Computed values

Q: What does DD-RSH-CAM give for the N_O defect in wurtzite BeO?
A: The distance from the N atom to its nearest neighbour, Be (charge -1) is 1.60 Å and the displacement of the N atom from the lattice site (charge -1) is 0.01 Å.